crystal & case & method & remark & result \\
\hline
dissociative attachment process e + CrOCl → Cl + CrO⁻ in the gas phase & - & CCSD(T)//ωB97X-D3(BJ) & not checked against measurements; some of this molecule's thresholds have a large triples correction; a ground state's spin is unsure & thermodynamic threshold (T = 0 K) 3.35 eV \\
free-standing (011) slab of monoclinic (P21/c) Hf0.5Zr0.5O2 with 8 cation layers & alternating Hf/Zr layers, NH substituted for O at 1 site(s) per 38 Å² cell on each side & r²SCAN+rVV10 & not checked against measurements; sensitive to the arrangement of H & percent change in the distance between cation planes 1 and 2 with respect to the bulk (counting from the side with the higher vacuum level) -15.5 %; percent change in the distance between cation planes 2 and 3 with respect to the bulk (counting from the side with the higher vacuum level) 5.1 %; percent change in the distance between cation planes 3 and 4 with respect to the bulk (counting from the side with the higher vacuum level) -2.6 %; percent change in the distance between cation planes 4 and 5 with respect to the bulk (counting from the side with the higher vacuum level) 1.2 %; percent change in the distance between cation planes 5 and 6 with respect to the bulk (counting from the side with the higher vacuum level) -2.7 %; percent change in the distance between cation planes 6 and 7 with respect to the bulk (counting from the side with the higher vacuum level) 4.4 % \\
a-TiO2 with a surface OH coverage of 4.1 per nm² & reaction MoCl5 → MoCl4* + Cl* (with one of the surface's O pulled off it and onto the Mo), in-plane cell area 1.46 nm² & optB88-vdW//r²SCAN+rVV10 & r2SCAN+rVV10 missed its lab check on barriers; a higher saddle may lie on the way; one patch of a glass that a learned potential made; other bonds change too & ΔETS (vs. separated reactants) -1.30 eV \\
H_i in a-In-Ga-Zn-O (In:Ga:Zn = 5:1:3) & mean of the samples & DD-PBE0 & a learned potential made the glass; not checked against measurements & (+1/-1) CTL below the CBM (minimum-energy site for each charge, hydridic H only at -1) -0.86 eV \\
rutile-type TiO2 with 1 Al and 1 Ta substituted on the Ti sublattice per 8-formula-unit cell & most stable candidate in the search, -2% biaxially strained (001) layer with Cm symmetry, rutile prototype axes with b ≥ a, monodomain at 0 K with no strain relaxation & DFT-LDA & the same calculation in r2SCAN+rVV10 missed its lab check; the cell is polar, so this may be a frozen ferroelectric's response; undoped rutile TiO2 comes out much too soft & large-signal out-of-plane permittivity over ±1 MV/cm 84.6; electric-field-induced polarisation at 1 MV/cm along the stiffer of the two film-normal directions 7.37 μC cm⁻²; energy stored per unit volume at a through-thickness field of 1 MV/cm of the stiffer polarity 3.67 J/cm³ \\
F_O in amorphous In-Ga-Zn-O (In:Ga:Zn = 5:1:6) & host O site with Zn/In/Zn/In neighbours originally at 2.02/2.14/2.24/2.36 Å & HISS & a learned potential made the glass; not checked against measurements; one site in one model; the ion has left its site, so it's more like an interstitial near a neutral vacancy & (+1/-1) level's depth below the conduction band minimum -0.57 eV \\
gaseous VF5 & name: vanadium pentafluoride & binary-encounter-Bethe (BEB) theory on Hartree-Fock orbitals with an ωB97M-V threshold & not checked against measurements; its ionization threshold is unsure; Hartree-Fock's electronic state may differ from DFT's & σ_max (total electron-impact ionization) 7.46 Å²; electron kinetic energy at the ionisation cross-section peak (E_peak) 128 eV \\
the third transition state in the aqueous cleavage of the Si-O bond of Si(OH)3-OSiF3 (a cluster model of SiO2) by water & 3 further explicit waters, in pure water, associative path; at this point: Si-O breaks & B3LYP-D4/C-PCM & - & silicon–oxygen separation along the bond to the leaving group 2.267 Å; magnitude of the imaginary wavenumber 174 cm⁻¹ \\
wurtzite AlN:In with 8.33% cation substitution and In columns running along the c axis & stress: 0, cell: Al44In4N48, polarization switching: homogeneous, path: via layered hexagonal & r²SCAN+rVV10 & this method missed its lab check; real films switch at far lower fields & forward-switching intrinsic Ec, from the steepest gradient of the energy–polarization path 36.3 MV/cm; Ec (intrinsic, max. path slope, backward) 36.3 MV/cm \\
wurtzite AlN with Zn on 4.17% of the cation sites and Hf on 4.17% of the cation sites & stress-free, one quasi-random Al44Zn2Hf2N48 cell, single domain & DFT (PBEsol) & not checked against measurements & stiffness coefficient C11 357 GPa; stiffness coefficient C12 137 GPa; stiffness coefficient C13 113 GPa; stiffness coefficient C33 325 GPa; stiffness coefficient C44 104 GPa \\
CO2 at the mono-H-terminated Si(110) surface, one H per topmost Si & molecular adsorption, coverage 0.80 nm⁻² & RPBE-D3//r²SCAN+rVV10 & not checked against measurements & adsorption energy (negative if bound) -0.13 eV \\
gaseous AlH(NMe3) & name: hydrido(trimethylamine)aluminium & ωB97M-V//ωB97X-D3(BJ) & not checked against measurements & vertical ionisation energy (VIE) 6.58 eV; first adiabatic ionization energy 6.27 eV \\